When Sn2S3Se (Cm) (+2.4% biaxial strain in the (100) plane) is calculated with BLYP+D3(BJ), the hole mass (harmonic mean over directions) is 0.614 m_e. When ZnMgO2 (Cm, No. 8) (+1.5% axial strain in the [100] direction) is calculated with DFT (PBE), the hole mass (harmonic mean over directions) is 0.856 m_e, the energy relative to the unstrained cell is 0.939 meV/atom and the uniaxial stress, positive in tension is 1.760 GPa. When ScInN2 (P4/mmm) (+1% uniaxial strain along [110]) is calculated with DFT-LDA (remark: doubtful), the hole mass (harmonic mean over directions) is 0.560 m_e. When TaSbO5 (Pm) is calculated with DFT (PBEsol), the hole mass (harmonic mean over directions) is 2.032 m_e. When Si2GeO6 (C222, No. 21) is calculated with DFT (PBE) (remark: doubtful), the hole mass (harmonic mean over directions) is 2.844 m_e. When Mg2Zn3SeTe4 (R3m) is calculated with DFT (PBE), the hole mass (harmonic mean over directions) is 0.267 m_e. When TaLaBa2O6 (R-3, No. 148) is calculated with r2SCAN meta-GGA, the hole mass (harmonic mean over directions) is 1.528 m_e. When rocksalt potassium iodide (at p = 1.5 GPa) is calculated with DFT (PBEsol), the hole mass (harmonic mean over directions) is 0.850 m_e. We ran rev-vdW-DF2 on GeBi4Te7 (P-3m1, No. 164) and found that its hole mass (harmonic mean over directions) is 0.085 m_e. We ran DFT (PBEsol) on Sn9Si3O16 (C222, No. 21) and found that its hole mass (harmonic mean over directions) is 1.537 m_e. When lead zirconate titanate 50/50 (Pb2ZrTiO6) (Amm2, No. 38) is calculated with PBE+U, the hole mass (harmonic mean over directions) is 0.576 m_e. When BaB2C6 (Amm2, No. 38) is calculated with r2SCAN meta-GGA, the hole mass (harmonic mean over directions) is 0.281 m_e. We ran DFT (PBEsol) on Hf2SrPbO6 (P4/mmm, No. 123) (remark: doubtful) and found that its hole mass (harmonic mean over directions) is 1.474 m_e. When Ga5InN6 (Cm, No. 8) (+1% axial strain in the [001] direction) is calculated with GLLB-SC, the hole mass (harmonic mean over directions) is 0.537 m_e. When sodium chromium oxide (NaCrO2) (C2/m, No. 12) (biaxially strained by -1.5% in the (001) plane) is calculated with DFT (PBEsol), the hole mass (harmonic mean over directions) is 2.264 m_e, the largest spin moment on one atom is 2.651 μB, the energy relative to the unstrained cell is 4.544 meV/atom and the mean in-plane stress, positive in tension is -4.649 GPa. We ran DFT-LDA on silicon(IV) oxide (SiO2) (Ama2, No. 40) (biaxially strained by +2% in the (100) plane) and found that its hole mass (harmonic mean over directions) is 3.482 m_e. We ran DFT (PBEsol) on Cd2ZnF6 (Immm) (at 3 GPa) (remark: doubtful) and found that its hole mass (harmonic mean over directions) is 3.313 m_e. When hafnium zirconate (HfZrO4) (Pmmn, No. 59) (-1% axial strain in the [100] direction) is calculated with AM05 (remark: doubtful), the hole mass (harmonic mean over directions) is 1.121 m_e. When Al3GaIn2P3As3 (Cm, No. 8) is calculated with DFT (PBEsol), the hole mass (harmonic mean over directions) is 0.209 m_e. When B2CS (R3m, No. 160) (at p = 1.5 GPa) is calculated with DFT (PBEsol), the hole mass (harmonic mean over directions) is 0.396 m_e. When ScGe2SbSe5 (P3m1) (-0.75% biaxial strain in the (0001) plane) is calculated with rev-vdW-DF2, the hole mass (harmonic mean over directions) is 0.835 m_e, the energy relative to the unstrained cell is 0.939 meV/atom and the mean in-plane stress, positive in tension is -0.792 GPa. When tetragonal hafnium(IV) oxide (biaxially strained by -2.4% in the (100) plane) is calculated with GLLB-SC (remark: doubtful), the hole mass (harmonic mean over directions) is 1.563 m_e. We ran r2SCAN meta-GGA on NaAuTe4 (P2/c, No. 13) and found that its hole mass (harmonic mean over directions) is 0.567 m_e. When Si3Ge3N8 (Pm, No. 6) (biaxially strained by +1% in the (001) plane) is calculated with DFT-LDA, the hole mass (harmonic mean over directions) is 1.153 m_e. We ran WC on Pb3SrS2Se2 (R-3m, No. 166) and found that its hole mass (harmonic mean over directions) is 0.198 m_e. When AlInN2 (Cm) is calculated with r2SCAN meta-GGA, the hole mass (harmonic mean over directions) is 0.459 m_e. When HgMg3STe3 (Pmm2, No. 25) (-1% axial strain in the [100] direction) is calculated with DFT (PBEsol), the hole mass (harmonic mean over directions) is 0.309 m_e, the energy relative to the unstrained cell is 0.361 meV/atom and the uniaxial stress, positive in tension is -0.375 GPa. We ran DFT (PBE) on Zn2CdMgSe4 (Pm, No. 6) and found that its hole mass (harmonic mean over directions) is 0.314 m_e. When InGaN2 (Cm, No. 8) is calculated with DFT (PBEsol) (remark: doubtful: the gap is so narrow that the bands may be inverted), the hole mass (harmonic mean over directions) is 0.084 m_e. We ran DFT (PBE) on SnSi7C8 (Pm, No. 6) and found that its hole mass (harmonic mean over directions) is 0.646 m_e. We ran PBE+D3(BJ) on PbHgTe2 (R3m) (+1.2% biaxial strain in the (0001) plane) and found that its hole mass (harmonic mean over directions) is 0.343 m_e, its energy relative to the unstrained cell is 1.623 meV/atom and its mean in-plane stress, positive in tension is 0.578 GPa. When cotunnite-type calcium dihydride (Pnma, No. 62) (biaxially strained by -0.8% in the (010) plane) is calculated with PBE+D3(BJ) (remark: doubtful), the hole mass (harmonic mean over directions) is 1.912 m_e.